Calculations on the Na2CsBO3 (1 1 0) surface (space group Pmmn) (a half layer of Cs termination above Na) with DFT (r2SCAN) yield a perpendicular relaxation of the outermost cesium atoms away from the slab's central plane of -0.06 angstrom.
With DFT (r2SCAN), we obtain for the (0001) surface of Mg4Nb2O9 (space group P-3c1) (ending in Mg over 3 O) a perpendicular relaxation of the outermost magnesium atoms away from the slab's central plane of -0.67 angstrom.
With DFT (r2SCAN), we obtain for the PbBiO5As (1 1 -1) surface (space group C2/m) (Pb termination above O) a perpendicular relaxation of the outermost lead atoms away from the slab's central plane of 0.18 angstrom.
With DFT (r2SCAN), we obtain for the (10-10) surface of Y3NiZn3Ge2 (space group P-62m) (ending in Y over Ge) a perpendicular relaxation of the outermost yttrium atoms away from the slab's central plane of -0.07 angstrom.
Calculations on the TiPbO3 (1 1 0) surface (space group P2/c) (O termination above PbTi) with DFT (r2SCAN) yield a perpendicular relaxation of the outermost oxygen atoms away from the slab's central plane of -1.00 angstrom.
Calculations on the Sn3Zr5 (10-10) surface (space group P6_3/mcm) (Sn termination above Zr) with DFT (r2SCAN) yield a perpendicular relaxation of the outermost tin atoms away from the slab's central plane of 0.06 angstrom.
Calculations on the (10-11) surface of Ca3Pt7Al2 (space group R-3m) (ending in half a plane of Ca over Pt) with DFT (r2SCAN) yield a perpendicular relaxation of the outermost calcium atoms away from the slab's central plane of -0.21 angstrom.
Calculations on the VTa2C2 (0 0 1) surface (space group C2/m) (V termination above TaC) with DFT (r2SCAN) yield a perpendicular relaxation of the outermost vanadium atoms away from the slab's central plane of -0.15 angstrom.